First-principles data

r2SCAN+rVV10 run on OH-terminated α-cristobalite SiO2(101) with 4.9 single Si-OH groups per nm², band of the O-H stretch of OH bonded to Hf (one mode per cell) at the reacting site after the step Hf-O-H* + TiCl4 → Hf-O-TiCl3* + HCl (earlier: HfCl4 binds at O-H and loses Cl as HCl, then H2O replaces the grafted group's Cl with OH, releasing HCl (three times)), cell area 1.6 nm² (remark: such values missed their lab check in r2SCAN+rVV10; the product may have lower forms) finished: harmonic wavenumber = 3860 cm-1, anharmonic wavenumber (Morse estimate) = 3675 cm-1, harmonic wavenumber with D in place of H = 2812 cm-1